At the LDA level, the (0001) surface of MgAl2 (P-3m1) (7.2 Å film) shows a computed band gap of 0.0 eV.